Calculated properties

- Cl-for-OH exchanged Si(111) (5.2 per nm²) starting from one OH on every top Si, removal of one surface atom as SiCl4(g), 1.15 nm² supercell: r2SCAN+rVV10 (remark: not checked against measurements; an upper bound) removal energy at the easiest site found, with any ligands taken from the surface 6.47 eV
- trigonal Al3Pt2 (#164), free-standing [10-10] nanowire (d = 0.65 nm), 15 atoms per unit cell, composition Al9Pt6: RPBE on rescaled r2SCAN geometries (remark: partly reconstructed from the ideal cut) g(E_F), electronic density of states per atom at the Fermi level 0.525 states/(eV atom)
- amorphous Si52N56H16 (a model of Si-rich SiN:H at 13 at.% H concentration), reaction Si-H + NH3 → Si-NH2 + H2 of one molecule with one Si-H bond, at one 1.48 Å Si–H bond selected for a low transition-state energy, attacked Si coordinated by 1 H and 3 N, leaving H by 1 Si: r2SCAN on r2SCAN+rVV10 geometries (remark: not checked against measurements; the glass is a bond-switching model; other bonds change too) encounter complex energy relative to the infinitely separated molecule and glass -0.33 eV
- cubic germanium (#227), Ge-site Fe impurity at the 90-degree Shockley partial dislocation, Burgers vector 1/6⟨112⟩, line along ⟨110⟩, glide plane (111), core structure: glide set, with the double-period reconstruction, one defect per 16.1 Å of line: HSE06 on r2SCAN geometries (remark: the same calculation in r2SCAN missed its lab check in Si; an electronic state is unsure) dislocation binding energy for a Fermi level 0.04 eV above the valence band maximum, positive if attractive 0.75 eV, dislocation binding energy for a Fermi level 0.61 eV above the valence band maximum, positive if attractive 0.66 eV